Simulation summary

α-aluminum(III) oxide (R-3c), Au in an interstitial position, charge 0, spin 1/2, about C1 symmetry, nucleus: Al with 5 O at 1.77 to 1.99 Å, 2.41 Å from the atom with the most spin by r²SCAN on HSE06 geometries (remark: this charge is never the stable one) → site spin magnetisation (Voronoi-cell integration) 0.035 electrons
cubic Y2O3 (Ia-3), Al on Y's site, charge +2, spin 1, on the Y site with 6 O at a mean 2.28 Å, about C2 symmetry, nucleus: Y with 6 O at 2.21 to 2.37 Å, 2.32 Å from the atom with the most spin, mean of 2 alike by DD-PBE0 on HSE06 geometries → site spin magnetisation (Voronoi-cell integration) -0.007 electrons
gallium monophosphide, substitutional Ta on the Ga site, charge 0, spin 1, about Td symmetry, nucleus: Ga with 4 P at 2.36 Å, 7.72 Å from the atom with the most spin, mean of 12 alike by r²SCAN on HSE06 geometries → site spin magnetisation (Voronoi-cell integration) 0.002 electrons
germanium, S-vacancy complex (S_{Ge}–V_{Ge}), at the measured lattice, charge -1, spin 1/2, about Cs symmetry, nucleus: Ge with 4 Ge at 2.45 to 2.46 Å, 4.28 Å from the atom with the most spin, mean of 2 alike by DD-PBE0 on HSE06 geometries (remark: probably depends on the cell's size; sensitive to the k-mesh) → site spin magnetisation (Voronoi-cell integration) 0.020 electrons
elemental silicon, Se-F pair (Se_{Si}–F_{i}), charge 0, spin 1/2, about Cs symmetry, nucleus: Se with 3 Si at 2.41 to 2.42 Å and 1 F at 2.50 Å, part of the defect, 2.42 Å from the atom with the most spin by r²SCAN on HSE06 geometries (remark: probably depends on the cell's size; sensitive to the k-mesh) → site spin magnetisation (Voronoi-cell integration) 0.032 electrons
baddeleyite (zirconium(IV) oxide), Si-Sr pair (Si_{Zr}–Sr_{Zr}), charge -1, spin 1/2, about C1 symmetry, nucleus: Zr with 7 O at 2.07 to 2.28 Å, 2.17 Å from the atom with the most spin by PBEsol on HSE06 geometries (remark: this charge is never the stable one) → site spin magnetisation (Voronoi-cell integration) 0.001 electrons
alpha-quartz silicon(IV) oxide (P3221), Hf-Na pair (Hf_{Si}–Na_{i}), charge 0, spin 1/2, about C1 symmetry, nucleus: Hf with 4 O at 1.95 to 2.03 Å, part of the defect and with the most spin by r²SCAN on HSE06 geometries (remark: this charge is never the stable one) → site spin magnetisation (Voronoi-cell integration) 0.556 electrons
carbon (Fd-3m), substitutional W dopant, charge 0, spin 1, about Td symmetry, nucleus: C with 4 C at 1.54 Å, 3.57 Å from the atom with the most spin, mean of 6 alike by r²SCAN on HSE06 geometries → site spin magnetisation (Voronoi-cell integration) 0.000 electrons
m-hafnium(IV) oxide, Ti-Y pair (Ti_{Hf}–Y_{Hf}), charge 0, spin 1/2, about C1 symmetry, nucleus: Hf with 7 O at 2.01 to 2.28 Å, 2.16 Å from the atom with the most spin by r²SCAN on HSE06 geometries (remark: a lower, rearranged state exists) → site spin magnetisation (Voronoi-cell integration) -0.006 electrons
4H-carborundum, Be-Ti pair (Be_{Si}–Ti_{Si}), 4H polytype, charge 0, spin 1, on the hexagonal site of Si and the quasi-cubic site of Si, about Cs symmetry, nucleus: Ti with 4 C at 1.99 to 2.06 Å, part of the defect, 4.33 Å from the atom with the most spin by PBEsol on HSE06 geometries → site spin magnetisation (Voronoi-cell integration) 0.098 electrons
MgO (Fm-3m), Nb on Mg's site, charge +2, spin 1/2, about D4h symmetry, nucleus: Nb with 6 O at 2.00 to 2.09 Å, part of the defect and with the most spin by PBEsol on HSE06 geometries → site spin magnetisation (Voronoi-cell integration) 0.717 electrons
aluminium nitride, Sc-vacancy pair (Sc_{Al}–V_{Al}), charge -2, spin 1/2, about C1 symmetry, nucleus: Sc with 5 N at 1.93 to 2.72 Å, part of the defect, 4.36 Å from the atom with the most spin by DD-PBE0 on HSE06 geometries → site spin magnetisation (Voronoi-cell integration) 0.001 electrons